Computed values

Q: What does DFT (PBEsol) give for lithium hexachloroniobate (LiNbCl6) in R-3 (-2.4% uniaxial strain along [0001], other dimensions held)?
A: The orientationally averaged effective hole mass (harmonic average) is 0.907 m0, the strain energy is 3.000 meV per atom and the axial stress under uniaxial loading (tensile positive) is -1.115 GPa.

Q: What does AM05 give for Li3AgH8N4 in I-4 (+1.5% biaxial strain in the (001) plane) (remark: doubtful)?
A: The orientationally averaged effective hole mass (harmonic average) is 2.551 m0.

Q: What does DFT (PBEsol) give for WCa2TeO8 in I-4 (remark: doubtful)?
A: The orientationally averaged effective hole mass (harmonic average) is 2.874 m0.

Q: What does DFT-LDA give for YScInN3 in Cm (+4.5% shear strain between [001] and [010])?
A: The orientationally averaged effective hole mass (harmonic average) is 0.447 m0.

Task: estimate the PW91 result for AlB2P3 in P3m1 (remark: doubtful: the gap is so narrow that the bands may be inverted).
Answer: orientationally averaged effective hole mass (harmonic average) 0.366 m0

Task: estimate the DFT (PBEsol) result for Zr2PbBaO6 in I4mm (+1.6% biaxial strain in the (001) plane) (remark: doubtful).
Answer: orientationally averaged effective hole mass (harmonic average) 1.506 m0

Task: estimate the MS2 result for SnSr2GeF8 in P4mm.
Answer: orientationally averaged effective hole mass (harmonic average) 3.569 m0

Q: What does DFT (r2SCAN) give for Sn2GeSiO8 in Pmmm (-1% biaxial strain in the (100) plane)?
A: The orientationally averaged effective hole mass (harmonic average) is 1.580 m0, the strain energy is 2.737 meV per atom and the average in-plane stress (σ_xx + σ_yy)/2 (tensile > 0) is -3.882 GPa.

Task: estimate the revTPSS result for ordered Ta0.5Nb0.5N in C2.
Answer: orientationally averaged effective hole mass (harmonic average) 0.171 m0

Q: What does PBE+D4 give for double perovskite AlSr2SbO6 (+2.25% uniaxial strain along [110], other dimensions held)?
A: The orientationally averaged effective hole mass (harmonic average) is 0.992 m0, the strain energy is 5.548 meV per atom and the axial stress under uniaxial loading (tensile positive) is 6.312 GPa.

Task: estimate the r²SCAN+rVV10 result for Ge2Sb2STe4 in R3m.
Answer: orientationally averaged effective hole mass (harmonic average) 0.537 m0

Task: estimate the DFT (PBE) result for NbBa2ScO6 in P4/mmm (+4.5% biaxial strain in the (001) plane, other dimensions held).
Answer: orientationally averaged effective hole mass (harmonic average) 1.725 m0, strain energy 56.69 meV per atom and average in-plane stress (σ_xx + σ_yy)/2 (tensile > 0) 12.53 GPa

Q: What does PBEsol+D3 give for sodium metasilicate (Na2SiO3) in Cmc21 (+2.4% biaxial strain in the (010) plane, other dimensions held) (remark: doubtful)?
A: The orientationally averaged effective hole mass (harmonic average) is 3.266 m0.

Q: What does DFT-LDA give for ordered W0.5Mo0.5O3 in P21/m (+2.25% biaxial strain in the (001) plane, other dimensions held)?
A: The orientationally averaged effective hole mass (harmonic average) is 1.752 m0.

Q: What does DFT (PBE) give for HfZnCu2S4 in I-4 (+2% uniaxial strain along [110]) (remark: doubtful)?
A: The orientationally averaged effective hole mass (harmonic average) is 0.779 m0.

Task: estimate the DFT (r2SCAN) result for Ga4Te3Se in P3m1 (+1% uniaxial strain along [0001]).
Answer: orientationally averaged effective hole mass (harmonic average) 0.278 m0